DFT results

HSE06 on r2SCAN+rVV10 geometries run on wurtzite BaO, unstressed P63/mmc structure (remark: not checked against measurements; the wurtzite cell's phonons weren't tested) finished: computed band gap = 3.5 eV
r2SCAN ΔSCF on r2SCAN+rVV10 geometries run on pristine Ru(0001), O atom (in CO; bonded to C; one of 2 alike) of reacted Cr(CO)6 (split into C4CrO4 (on Ru) and 2 × CO (on Ru)), θ = 0.99 nm⁻² (remark: its lab check passed, but had no case like this; other products may be lower) finished: core-level O 1s binding energy (from the Fermi level, calibrated to one measured line) = 530.26 eV